First-principles data

MS-PBEl run on (10-10) hexagonal Al2Ag3Au3 surface (#189), film 6.3 angstroms in thickness (remark: doubtful) finished: work function φ = 4.51 eV
DFT-r2SCAN run on MoNiAs (P-62m), (10-10) surface, 10.3 Å film finished: work function φ = 4.21 eV
r²SCAN+D3(BJ)-ATM run on Ti2NbCN2 (I4mm), (100) surface, 4.6 Å film finished: work function φ = 3.48 eV
DFT (LDA) run on monoclinic VTeSe4 (#12), two-dimensional crystal, 3 ML finished: work function φ = 5.59 eV
DFT-PBEsol run on TiCoPtGa, (100) film, about 10 Å thick, with Al for the outermost Ga finished: work function φ = 4.36 eV
DFT-PBEsol run on (11-20) rhombohedral ZnRu4Ti3 surface (#166), film 4.3 angstroms in thickness finished: work function φ = 4.60 eV
DFT-PBEsol run on NbO2 (P-1), (100) surface, 8.3 Å film finished: work function φ = 4.30 eV
optPBE-vdW run on (010) monoclinic LaN2 surface (#15), film 6.1 angstroms in thickness finished: work function φ = 2.60 eV
DFT-r2SCAN run on (001) tetragonal Ni8Te surface (#139), film 5.4 angstroms in thickness finished: work function φ = 4.77 eV
DFT-r2SCAN run on (010) monoclinic CuY6Se3S2 surface (#12), film 5.9 angstroms in thickness finished: work function φ = 2.68 eV
DFT-HSE06 run on (010) orthorhombic Ga5Co6Hf surface (#65), film 18.3 angstroms in thickness (remark: doubtful) finished: work function φ = 4.46 eV
MS-PBEl run on (110) tetragonal TiZr2HfN4 surface (#99), film 11.2 angstroms in thickness finished: work function φ = 2.06 eV